r²SCAN+rVV10//rev-vdW-DF2 gives F loss from Al(CH3)3F* to give Al(CH3)3* and F* on the Al-terminated (110) facet of Al3Ta already carrying 8.6 C adatoms per nm² (slab area 1.4 × 10⁻¹⁴ cm² per cell) (remark: the same calculation in rev-vdW-DF2 missed its lab check on clean surfaces' barriers; the surface itself rearranges; the layer rearranges into a lower form than its reference; the layer has a lower arrangement that the search missed; counts from the reactant's rearranged layer; may include a further rebuilding of the surface; further bonds break past the saddle) an activation energy from the adsorbed reactant of 1.16 eV. LAK with a full core hole on r²SCAN geometries predicts that an O atom (neighbours Zn at 1.98 Å (which has 4 O), Zn at 2.00 Å (4 O), In at 2.10 Å (4 O), In at 2.39 Å (6 O)) in amorphous In-Zn mixed oxide with a molar In-to-Zn ratio of 1:1 (sample 6, generated by quenching, no defect introduced, smeared by 1 eV, energy axis anchored to the peak position measured for ZnO) (remark: not checked against measurements; a learned potential made the glass) has an O K-edge absorption cross section at the 1st of 3 peaks of 1.08 Mb, an O K-edge XAS intensity at the top of peak 2 of 3 (as a cross section) of 0.53 Mb and an O K-edge XANES intensity at the top of peak 3 of 3 (as a cross section) of 0.49 Mb. r2SCAN meta-GGA gives an H atom (of a hydroxyl; nearest O at 0.973 and 2.64 Å; its O has In at 2.20 Å (which has 6 O), In at 2.26 Å (3 O), In at 2.44 Å (6 O)) at interstitial H (charge -1; as a hydroxyl; nearest metals In at 2.6 Å, In at 2.7 Å, In at 2.8 Å, In at 3.5 Å and In at 3.6 Å) in amorphous In2O3 (remark: such values missed their lab check, which had only other elements; a learned potential made the glass; the structure isn't a minimum in HSE06; it may ionize in a larger cell; metals trap two of the electrons, and in HSE06 such forms are almost never as stable as charge +1; includes a lasting rearrangement of the glass) a NQCC C_Q for ²H of 0.284 MHz and an electric field gradient asymmetry parameter of 0.03. rev-vdW-DF2 gives CH2NH2(ads) → CH2(ads) + NH2(ads) on mixed-terminated (Al/Ru) RuAl(110) (remark: this method missed its lab check; further bonds break past the saddle) an activation energy from the adsorbed reactant of 0.94 eV. rev-vdW-DF2 predicts that the band of the Si-O stretch of OH bonded to Si (mixed with the bend of OH bonded to Si; motion of the slab's own bonds; the lower in wavenumber of 2 such; 3 modes per cell) at the reacting site after the step O-MoOCl3* + H → O-MoOCl2* + HCl (earlier: MoOCl4 binds at O-H and loses Cl as HCl) on α-cristobalite SiO2(101) with 4.9 single silanols per nm² (1.6 nm² cell) (remark: such values missed their lab check in r2SCAN+rVV10; the product may have lower forms) has an intensity-weighted ⟨ν̃_harm⟩ of 873 cm^-1. rev-vdW-DF2 gives the band of the Al-F stretch of F bonded to Al (one mode per cell) at the reacting site after the step MoF6 → MoF5* + F* on bare α-Al2O3(0001) (1.4 nm² cell) (remark: the product may have lower forms) a mean bond length ⟨r⟩ of the stretching bonds of 1.684 angstrom. RPBE//rev-vdW-DF2 gives SiH3SiHSiH3 adsorbed on Ru/Si-terminated CsCl-type RuSi(110) precovered with 2.1 tmm per nm² (0.97 nm² cell, tmm: trimethylenemethane) (remark: the same calculation in rev-vdW-DF2 missed its lab check on clean surfaces; the surface itself rearranges; a bond is so stretched that an adsorbate may be little more than its pieces; the layer rearranges into a higher form than its reference, and a lower one may exist; an adsorbed state may be short-lived) an adsorption energy penalty vs. the clean surface (positive = weaker binding) of 0.84 eV. RPBE on rescaled rev-vdW-DF2 geometries predicts that N diffusion into the Si-terminated C54-TiSi2(111) surface (axes a < b < c, the most weakly bound atom of an adsorbed layer of 4.4 N atoms/nm² (3 per cell), with the others left on the surface, from its most stable site up to 2.15 Å deep to that 2.15 to 4.3 Å deep) (remark: not checked against measurements; the clean surface is partly reconstructed; a lower route may have been missed; not the effective barrier, as the route passes a lower minimum that would trap the atom) has a transition-state energy relative to the initial state, excluding zero-point energy of 1.33 eV. DD-PBE0 gives hydrogen interstitial defect in amorphous Al-Sn-Zn oxide of metal composition Al:Sn:Zn = 1:2:4 (EF − E_CBM = 0, Δμ = 0 with respect to ½H2) (remark: a learned potential made the glass; not checked against measurements) a standard deviation of the site-dependent formation energy for the charge state q = +1 of 0.32 eV and a site-to-site spread (1σ) in the formation energy of the -1 state with only the hydride counted for the -1 state of 0.40 eV. r2SCAN meta-GGA gives an In atom (bonded to 6 O; 3.47 Å from the defect) at an O vacancy holding one H (charge +1; as H on metal; the missing O was bonded to 3 In and 1 Zn; nearest metals In at 2.3 Å, In at 2.4 Å, In at 2.4 Å, Zn at 2.7 Å and In at 2.9 Å) in amorphous In-Zn mixed oxide with a molar In-to-Zn ratio of 2:1 (remark: not checked against measurements; a learned potential made the glass; the structure isn't a minimum in HSE06; includes a lasting rearrangement of the glass; without the cell's charged background, about 0.2 eV higher per unit of positive charge; with the core hole its sign may differ) an In 1s BE shift (initial state only) vs. mean In BE of the defect-free film of -0.07 eV and a change in the atom's initial-state In 1s binding energy on introducing the defect of -0.06 eV. ωB97X-D3(BJ) gives the gas-phase oxidative addition Ru(chd)(CO)2 + PH3 → RuH(PH2)(chd)(CO)2 (chd: 1,3-cyclohexadiene) (remark: a species has a lower, rearranged form; the path may end in a higher isomer of the product) a phosphorus–hydrogen distance across the broken bond in the product of 3.98 angstrom, a P–H Mayer bond order in the product (broken bond) of 0.00, a r(Ru–P) for the bond formed in the product of 2.47 angstrom, a product Mayer bond order for the newly created Ru–P bond of 0.83, a r(Ru–H) for the bond formed in the product of 1.61 angstrom and a product Mayer bond order for the newly created Ru–H bond of 0.74. r²SCAN+rVV10 gives a single Pd adatom on Rh(111) (unreacted with the surface) (remark: this method missed its lab check; the slab's magnetism may be an artefact) an adatom binding energy Eb, free-atom reference (positive = bound) of 3.71 eV. TASK on r²SCAN geometries predicts that Si3Ge (P-4m2) with As on 0.521% of the Si sites (1.9×10²⁰ cm⁻³) (ordered alloy, periodic array of neutral dopants, site beside 2 Si and 2 Ge, at the undoped r2SCAN lattice, site symmetry mm2, no spin-orbit coupling) (remark: not checked against measurements; another form is close in energy, and other methods may prefer it) has a band velocity at the Fermi surface normalized to the undoped band's (corrected for the dopant array's band folding) of 0.98, a spectral weight of the unfolded band at the Fermi surface of 96 %, an As contribution to the band at the Fermi level of 1.5 % and a wavefunction weight of the undoped band on the replaced atom at kF of 0.4 %. HISS gives the Se_N substitutional at an N dangling-bond site with two Al and one Ga neighbour, near a Si3N4/polar-face Al0.25Ga0.75N interface (in the Al0.25Ga0.75N, 1.0 Å away from interface 2 with Si3N4, nitrogen face (000-1)) (remark: one site in one model; a metastable level in HSE06; the carrier is trapped on other atoms nearby; its depth differs with its charge; the same calculation in HSE06 missed its lab check) an ε(+1/0) − E_VBM, Al0.25Ga0.75N of 1.49 eV. r²SCAN+rVV10 predicts that RuCp2 adsorbed on GaN(10-10), with one OH on each top Ga and one H on each top N (1.01 intact molecules per nm²) has a surface preparation energy (distortion to the adsorption geometry) of 0.09 eV, an adsorbate contribution to the deformation energy of 0.01 eV, an interaction energy (E_int) of the distorted fragments, adsorbate and surface of -0.72 eV and a change in nonlocal dispersion energy on adsorption of -0.47 eV. PBE0-D3(BJ)/SMD//B3LYP-D4 predicts that the aqueous cleavage of the Si-C bond of SiF3-CH2SiH3 (a cluster model of SiC or SiCO) by OH⁻ with N(CH3)4⁺ (associative route in 1 M pre-associated etchant with 3 extra explicit solvent waters) (remark: this method missed its lab check; the change with temperature is unreliable) has a log10 of the pseudo-first-order Eyring rate constant per bond in s⁻¹ at 80 °C and 1 mol/L preassociated etchant of -7.3. B3LYP-D4/C-PCM predicts that the second intermediate in the aqueous cleavage of the Si-C bond of SiF3-CH3 (a cluster model of a low-k organosilicate) by F⁻ (6 further explicit waters, etchant at 1 mol/L, associative path; at this point: adduct) has a silicon–carbon separation along the bond to the leaving group of 1.898 angstrom, a new Si–O bond length of 1.966 angstrom and an entering group–reaction centre–leaving group bond angle of 179 degrees. r²SCAN + transition-state theory predicts that hydrogen interstitial defect in amorphous In-Ga-Zn oxide of metal composition In:Ga:Zn = 5:1:3 (168-atom model no. 6) (remark: a learned potential made the glass; the activation energy is too high, to judge by measurements) has a log10(D [cm²/s]) (q = +1, T = 100 °C) of -17.8 and a log10(D [cm²/s]) (q = +1, T = 200 °C) of -14.3. DD-r²SCAN predicts that N on O's site in HfO2 in Pca21 (on the O site with 3 Hf neighbours at a mean 2.10 Å, net spin 0 μB at charge +1 and 1 μB at charge 0) has a (0/+1) thermodynamic transition level above the valence band edge of 1.94 eV and a (0/+1) thermodynamic transition level below the conduction band edge of 4.93 eV. HSE06 ΔSCF on r²SCAN+rVV10 geometries gives a surface Cu atom (bonded to O; 2.8 Å below the adsorbate-free surface's top heavy atom) beside reacted Si2Cl6 (split into Cl4Si2 (on Cu and O) and 2 × Cl (on Cu)) on bare Cu2O(111) surface (at a coverage of 0.81/nm²) (remark: its lab check passed, but had no case like this; another termination may be more stable; the surface is metastable, as it has a lower form; its calibration, in a metal, may not carry over; other products may be lower; less sure, as electrons probably drifted into a level that the hole pulls down; less sure for a transition metal in a compound) a BE(Cu 2p3/2) relative to E_vac of the surface prior to adsorption (single-line experimental calibration) of 937.58 eV. r2SCAN meta-GGA predicts that a Ga atom (bonded to 5 O; 3.70 Å from the defect) at interstitial H (charge -1; as a hydroxyl; nearest metals Zn at 2.2 Å, Ga at 2.2 Å, In at 2.7 Å, Zn at 2.8 Å and Ga at 3.1 Å) in amorphous indium gallium zinc oxide with an atomic ratio of In:Ga:Zn = 1:2:1 (remark: not checked against measurements; a learned potential made the glass; metals trap two of the electrons, and in HSE06 such forms are almost never as stable as charge +1; without the cell's charged background, about 0.2 eV higher per unit of positive charge; with the core hole its sign may differ) has a Ga 1s BE shift (initial state only) vs. mean Ga BE of the defect-free film of -0.31 eV and a change in the atom's initial-state Ga 1s binding energy on introducing the defect of 0.04 eV. HSE06 hybrid DFT gives an interstitial H atom close to the interface between Al2O3 and 4H-SiC(0001) (0.4 Å into a-Al2O3 from interface 2 (C-face 4H-SiC(000-1)/Al2O3), coordinated by 1 C in charge state +1, by 1 C in charge state -1) (remark: one site in one model; includes a wider rearrangement of the stack; this method missed its lab check; includes rebonding) a ΔQ (+1/-1) of 17.3 amu^½ Å. PBEsol + Kubo-Greenwood gives anti-site disordering in Cu2Al3 in No. 164 (direction-averaged, atomic motion neglected, long-range order 0.00, ordered limit 1, random limit 0) (remark: not checked against measurements; the lattice partly rebuilt itself on relaxing; a cell changed shape, which a film might not allow; not fully relaxed) a residual resistivity ρ0 of 51.5 uOhm cm. HSE06 hybrid DFT predicts that a dangling bond on a Ga atom bonded to three N, with Cl added, near the interface of SiO2 on the polar orientations of Al0.25Ga0.75N (0.5 Å inside Al0.25Ga0.75N from interface 1, where its (0001) metal face meets SiO2) (remark: one site in one model; the site was built around H, so may be tight; a lower structure may be missing; the passivant also bonds to other atoms; not checked against measurements) has a ΔE(passivation) with Cl2 molecules as the source or sink of atoms, for εF at midgap in Al0.25Ga0.75N (negative values exothermic) of -1.83 eV and a reaction energy of passivation by HCl with 1/2 H2 released (negative if exothermic), EF at mid-gap of Al0.25Ga0.75N of -0.85 eV. HSE06 on r²SCAN geometries predicts that GaN (P63mc) with Hf on 2.78% of the Ga sites (1.2×10²¹ cm⁻³) (periodic array of neutral dopants, at the undoped r2SCAN lattice, no spin-orbit coupling) (remark: not checked against measurements) has a doping-induced valence band edge shift (aligned at the host cores) of -0.078 eV, an unfolded spectral weight of the valence band maximum of 92 %, a projection of the VBM state onto Hf of 0.4 %, a doping-induced conduction band edge shift (aligned at the host cores) of -0.132 eV, a retained spectral weight at the conduction band minimum (CBM) of 99 % and a Hf character of the CBM of 0.7 %. LAK on r²SCAN geometries gives an O atom (of a hydroxyl; neighbours Ga at 1.87 Å (which has 4 O), Zn at 2.10 Å (4 O); H at 0.961 Å; 0.96 Å from the defect) at interstitial H (charge -1; as a hydroxyl; nearest metals Ga at 2.4 Å, Ga at 2.6 Å, Zn at 2.7 Å, Ga at 2.8 Å and Ga at 2.8 Å) in amorphous Ga-Zn mixed oxide with a molar Ga-to-Zn ratio of 1:1 (remark: such values missed their lab check; a learned potential made the glass; metals trap two of the electrons) a NQCC C_Q for ¹⁷O of -6.40 MHz and an electric field gradient asymmetry parameter of 0.56. r2SCAN meta-GGA predicts that substitutional In on the Cu site in amorphous Cu50Zr50 (arithmetic mean over sites) (remark: not checked against measurements; a learned potential made the glass; only 1 site gave a value; sites were chosen for an easy hop of the host's atom) has an impurity–vacancy binding energy with a neighboring V_Cu (positive values mean attraction) of 0.54 eV. r²SCAN+rVV10 predicts that the reaction N-H* + N-Ti(NH2)3* → (N)2Ti(NH2)2* + NH3 (condensation; following N-H* + TiCl4 → N-TiCl3* + HCl and then N-TiCl3* + NH3 → N-TiCl2(NH2)* + HCl and then N-TiCl2(NH2)* + NH3 → N-TiCl(NH2)2* + HCl and then N-TiCl(NH2)2* + NH3 → N-Ti(NH2)3* + HCl; the grafted Ti is bonded to one NH and one NH2 of the surface) on AlN(10-10) surface with one NH2 bonded to each topmost Al atom and one H to each topmost N atom (simulation box cross-sectional area: 0.93 nm2) has an energy of the slab's highest occupied state with respect to vacuum after reaction and desorption of any gaseous byproduct of -4.44 eV, a vacuum-referenced LUMO level of the slab after the step and desorption of any gaseous product of -1.77 eV and a change in outward dipole moment per cell from the pre-reaction to the post-reaction surface (any gaseous product removed) of 0.56 e Å. r²SCAN with HSE06 band edges + a polaron self-interaction correction predicts that La on Sn's site in Zn2SnO4 in P4122 (remark: less sure for a partly filled d or f shell; the host's gap may be too narrow; this method missed its lab check) has a (-1/0) thermodynamic transition level above the valence band edge of 0.98 eV and a (-1/0) thermodynamic transition level below the conduction band edge of 2.29 eV. PW6B95-D3(BJ)//ωB97X-D3(BJ) gives the reactant complex of the gas-phase ligand exchange Mo((CH3)3CN)2(N(CH3)2)2 + SiH2Cl2 → Mo((CH3)3CN)2(N(CH3)2)Cl + SiH2ClN(CH3)2 (multiplicity: singlet) (remark: not checked against measurements) a ΔH_298 with respect to the isolated reactants of -39.5 kJ mol⁻¹. r²SCAN+rVV10//rev-vdW-DF2 predicts that NH3 adsorbed on Ru(0001) precovered with 5.9 C2H5 per nm² (1.02 nm² cell) (remark: the same calculation in rev-vdW-DF2 missed its lab check on clean surfaces) has a chemisorption or physisorption energy (negative if bound) of -0.62 eV and an adsorption energy penalty vs. the clean surface (positive = weaker binding) of 0.68 eV. ωB97M-V/C-PCM//B3LYP-D4 gives Ti–O bond cleavage in Ti(OH)2F-OTi(OH)3 (a cluster model of TiO2) by HF in aqueous solution (microsolvated by 3 extra waters, 1 mol/L etchant, metal binds the entering ligand first) (remark: this method missed its lab check; the metal has fewer neighbors than in many solids, so may react far more easily than its film; the metal may hold too few waters; ωB97M-V's barriers on metals are below measured ones; forms with a further bridge, which can be much lower, were left out) a Gibbs energy of activation at 25 °C taken as the largest increase from the reactants or any preceding minimum of 63.0 kJ mol⁻¹ and a decadic logarithm of the Eyring–Polanyi rate per bond in s⁻¹ at 25 °C with etchant at 1 mol dm⁻³ of 1.7.